First-principles data

SrIrIO6 (space group #149)
functional: r2SCAN
DOS effective mass md* of the conduction band: 1.3 m0
Nc at 300 K: 3.7e+19 per cm³
energy separation to the next conduction band: 2.05 eV
mh: 5.9 m0
density of states effective mass of holes: 10 m0
VB effective density of states at 300 K: 8.4e+20 per cm³

ZnSnF4 (space group #15)
functional: r2SCAN shifted to the HSE06 gap
photon energy at which the direct absorption coefficient reaches 1 μm⁻¹: 4.50 eV
theoretical blueshift of the absorption onset from the bandgap: 0.17 eV
photon energy at which the direct absorption coefficient reaches 10 μm⁻¹: 5.27 eV
direct absorption coefficient at 589 nm: 0.00 per μm
ideal solar conversion efficiency of a 0.5 micron thick PV cell without phonon-assisted absorption: 0.0 %

TaNbMnFe (space group F-43m)
functional: r2SCAN
average Bader charge of Ta: 0.69 e
average Bader charge of Nb: 0.82 e
average Bader charge of Mn: -0.75 e
average Bader charge of Fe: -0.76 e

BaAgScSe3 (space group #11)
functional: r2SCAN+rVV10
Bader volume averaged over Ag sites: 19.1 Å3
Bader volume averaged over Ba sites: 26.6 Å3
Bader volume averaged over Sc sites: 11.0 Å3
Bader volume averaged over Se sites: 32.2 Å3

Ba2AcRhO6 (space group #12)
functional: r2SCAN
enthalpy of formation: -2.41 eV per atom

ZnSeF (space group #5)
functional: r2SCAN
valence-band hole effective mass at an angle of 7° to a: 1.0 m0
hole effective mass along b: 2.3 m0
hole mass 7° off the ab-plane normal: 2.9 m0

ScHf2Ni4Ge2Si2 (space group #71)
functional: r2SCAN
EFG tensor eigenvalue Vzz for Ge: 8.47 ×10²¹ V/m²
EFG asymmetry parameter η at the Ge site: 0.01
Ge NQCC (absolute value): 40.1 MHz
highest pure quadrupole resonance frequency of germanium: 6.69 MHz
EFG tensor eigenvalue Vzz for Si: -2.16 ×10²¹ V/m²
EFG asymmetry parameter η at the Si site: 0.01

Be4(P2S6)3 (space group C2/m)
functional: r2SCAN+rVV10 shifted to the HSE06 gap
static refractive index n(0): 2.31
optical dielectric constant: 5.36
optical constant n at 589 nm: 2.42
Δn (long-wavelength limit): 0.182
Δn at 589 nm: 0.219
Abbe number (νd): 16

Ni2PtCu (space group I4/mmm)
functional: r2SCAN
Cu NQCC (absolute value): 14.8 MHz
highest pure quadrupole resonance frequency of copper: 7.39 MHz

CaMgIn4 (space group #71)
functional: r2SCAN
interband part of Im ε(ω) at a photon energy of 0.5 eV: 33
interband part of Im ε(ω) at a photon energy of 0.75 eV: 32
interband part of Im ε(ω) at a photon energy of 1 eV: 47
interband part of Im ε(ω) at a photon energy of 1.25 eV: 41
interband part of Im ε(ω) at a photon energy of 1.5 eV: 43
interband part of Im ε(ω) at a photon energy of 2 eV: 33

Tl2U2S5 (space group Cmce)
functional: HSE06
theoretical VBM–CBM gap: 1.77 eV

RbNaMnBr4 (space group #11)
functional: r2SCAN+U+rVV10
enthalpy of formation: -1.59 eV per atom